DFT results

- orthorhombic K2CuP (space group No. 63), temperature: 300: GGA-PBEsol maximum directional κ_lat at T = 300 K from the phonon BTE with PBEsol force constants 1.96 W/m-K, lattice thermal conductivity along the least conductive direction at 300 K (BTE, PBEsol) 1.41 W/m-K, max/min anisotropy ratio of κ_lat at 300 K from Boltzmann transport calculations using the PBEsol functional 1.39, average κ_L at 300 K without isotope scattering (PBEsol, phonon BTE) 1.67 W/m-K, PBEsol-BTE average phonon linewidth normalized by frequency at 300 K 3.3 %, mean free path at which the normalised cumulative κ_ph reaches 0.5 at 300 K in PBEsol BTE calculations 8.8 nm
- tetragonal Li2AuVS4 (space group No. 111), temperature: 300: GGA-PBEsol maximum directional κ_lat at T = 300 K from the phonon BTE with PBEsol force constants 4.05 W/m-K, phonon thermal conductivity κ_ph in the direction of poorest heat conduction at 300 K calculated with PBEsol 1.40 W/m-K, ratio of highest to lowest directional phonon thermal conductivity at 300 K calculated with PBEsol 2.9, average κ_L at 300 K without isotope scattering (PBEsol, phonon BTE) 2.29 W/m-K, PBEsol-BTE average phonon linewidth normalized by frequency at 300 K 5.7 %, mean free path at which the normalised cumulative κ_ph reaches 0.5 at 300 K in PBEsol BTE calculations 39.4 nm
- trigonal NaIrSeS (space group No. 156), temperature: 300: GGA-PBEsol maximum directional κ_lat at T = 300 K from the phonon BTE with PBEsol force constants 15.44 W/m-K, phonon thermal conductivity κ_ph in the direction of poorest heat conduction at 300 K calculated with PBEsol 1.38 W/m-K, ratio of highest to lowest directional phonon thermal conductivity at 300 K calculated with PBEsol 11.2, average κ_L at 300 K without isotope scattering (PBEsol, phonon BTE) 10.86 W/m-K, PBEsol-BTE average phonon linewidth normalized by frequency at 300 K 1.3 %, mean free path at which the normalised cumulative κ_ph reaches 0.5 at 300 K in PBEsol BTE calculations 52.7 nm
- tetragonal SrTh2N2F4 (space group No. 139), temperature: 300: GGA-PBEsol maximum directional κ_lat at T = 300 K from the phonon BTE with PBEsol force constants 7.92 W/m-K, lattice thermal conductivity along the least conductive direction at 300 K (BTE, PBEsol) 2.41 W/m-K, max/min anisotropy ratio of κ_lat at 300 K from Boltzmann transport calculations using the PBEsol functional 3.29, average κ_L at 300 K without isotope scattering (PBEsol, phonon BTE) 6.09 W/m-K, PBEsol-BTE average phonon linewidth normalized by frequency at 300 K 3.1 %, ratio of off-diagonal to total phonon thermal conductivity at 300 K in a PBEsol BTE calculation 6 %